Simulation summary

When CuAu-type NiPt (101) is calculated with r2SCAN, the H adsorption energy (r2SCAN) is -0.43 eV, the S adsorption energy (r2SCAN) is -1.669 eV and the E_ads(H) − E_ads(S) (r2SCAN) is 1.24 eV.
When Gd2Pd2Cd (201) (P4/mbm, no. 127) is calculated with r2SCAN, the H adsorption energy (r2SCAN) is -0.55 eV, the ΔE_CO* (r2SCAN) is -1.249 eV and the E_ads(H) − E_ads(CO) (r²SCAN) is 0.70 eV.
When the (201) surface of Hf4C3O (Cmmm) is calculated with r2SCAN, the H adsorption energy (r2SCAN) is -0.22 eV.
When Ti2CrB6 (11-21) (P6/mmm, no. 191) is calculated with r2SCAN, the H adsorption energy (r2SCAN) is -0.82 eV, the Cl adsorption energy (r2SCAN) is -1.60 eV and the E_ads(H) − E_ads(Cl) (r2SCAN) is 0.78 eV.
We ran r2SCAN on Li2Sm2Zn15 (0001) (R-3m, no. 166) and found that its H adsorption energy (r2SCAN) is -0.37 eV.
We ran r2SCAN on Ni2Pt3 (105) (I4/mmm, no. 139) (slab: large) and found that its H adsorption energy (r2SCAN) is -0.51 eV, its S adsorption energy (r2SCAN) is -1.71 eV and its E_ads(H) − E_ads(S) (r2SCAN) is 1.20 eV.
When hexagonal tantalum disilicide (10-11) (slab: large) is calculated with r2SCAN, the H adsorption energy (r2SCAN) is -0.15 eV.
When Ni2PtGa (111) (P4/mmm, no. 123) is calculated with r2SCAN, the H adsorption energy (r2SCAN) is -0.69 eV, the ΔE_CO* (r2SCAN) is -1.973 eV and the E_ads(H) − E_ads(CO) (r²SCAN) is 1.28 eV.
We ran r2SCAN on Sr3NiPtO6 (11-20) (R-3c, no. 167) and found that its H adsorption energy (r2SCAN) is -0.14 eV, its S adsorption energy (r2SCAN) is 0.28 eV and its E_ads(H) − E_ads(S) (r2SCAN) is -0.42 eV.
When SrAg4Ga8 (I4/mmm) is calculated with r2SCAN (remark: −0.32 eV on another face), the H adsorption energy (r2SCAN) is -0.091 eV.
We ran r2SCAN on Na2Bi (110) (Immm, no. 71) (slab: large) and found that its H adsorption energy (r2SCAN) is 0.11 eV, its ΔE_CH3* (r2SCAN) is 1.05 eV and its E_ads(H) − E_ads(CH3) (r²SCAN) is -0.94 eV.
We ran r2SCAN on AgAu5 (20-1) (Cm, no. 8) and found that its H adsorption energy (r2SCAN) is 0.00 eV, its ΔE_OOH* (r2SCAN) is 4.131 eV and its E_ads(H) − E_ads(OOH) (r²SCAN) is -4.13 eV.
When La2Zn17 (10-11) (R-3m, no. 166) (slab: large) is calculated with r2SCAN, the H adsorption energy (r2SCAN) is -0.34 eV, the S adsorption energy (r2SCAN) is -2.06 eV and the E_ads(H) − E_ads(S) (r2SCAN) is 1.72 eV.
When MnFe2Ge3 (001) (Cmmm, no. 65) is calculated with r2SCAN, the H adsorption energy (r2SCAN) is -0.83 eV, the N adsorption energy (r2SCAN) is -0.11 eV and the E_ads(H) − E_ads(N) (r2SCAN) is -0.73 eV.
When Ta2Ge (210) (Pnma, no. 62) is calculated with r2SCAN, the H adsorption energy (r2SCAN) is -1.16 eV, the S adsorption energy (r2SCAN) is -3.26 eV and the E_ads(H) − E_ads(S) (r2SCAN) is 2.10 eV.
When the (11-20) surface of V3Ru4Si (R-3m) is calculated with r2SCAN, the H adsorption energy (r2SCAN) is -0.94 eV, the ΔE_CO* (r2SCAN) is -2.466 eV and the E_ads(H) − E_ads(CO) (r²SCAN) is 1.53 eV.
We ran r2SCAN on body-centered cubic molybdenum (110) and found that its H adsorption energy (r2SCAN) is -0.79 eV, its ΔE_OH* (r2SCAN) is -1.396 eV and its E_ads(H) − E_ads(OH) (r²SCAN) is 0.60 eV.
When the (0001) surface of Hf5Al2C3 (R-3m) is calculated with r2SCAN, the H adsorption energy (r2SCAN) is -1.57 eV.
When the (510) surface of Ti7In3 (C2/m) is calculated with r2SCAN, the H adsorption energy (r2SCAN) is -1.24 eV.
We ran r2SCAN on the (010) surface of Ag2GeTe3 (Imm2) and found that its H adsorption energy (r2SCAN) is 0.47 eV, its ΔE_CH3* (r2SCAN) is 0.95 eV and its E_ads(H) − E_ads(CH3) (r²SCAN) is -0.47 eV.
We ran r2SCAN on the (110) surface of Cs4Au (Cmmm) and found that its H adsorption energy (r2SCAN) is -0.179 eV, its ΔE_CO* (r2SCAN) is -0.39 eV and its E_ads(H) − E_ads(CO) (r²SCAN) is 0.21 eV.
When Li3Cu2O4 (201) (C2/m, no. 12) is calculated with r2SCAN, the H adsorption energy (r2SCAN) is -1.22 eV, the S adsorption energy (r2SCAN) is 1.15 eV and the E_ads(H) − E_ads(S) (r2SCAN) is -2.36 eV.
We ran r2SCAN on FeNi9Ga2 (113) (P4/mmm, no. 123) and found that its H adsorption energy (r2SCAN) is -0.80 eV, its Cl adsorption energy (r2SCAN) is -1.75 eV and its E_ads(H) − E_ads(Cl) (r2SCAN) is 0.94 eV.
When Fe7Ga3 (11-20) (R-3m, no. 166) (slab: large) is calculated with r2SCAN, the H adsorption energy (r2SCAN) is -0.73 eV, the ΔE_CH3* (r2SCAN) is 0.30 eV and the E_ads(H) − E_ads(CH3) (r²SCAN) is -1.03 eV.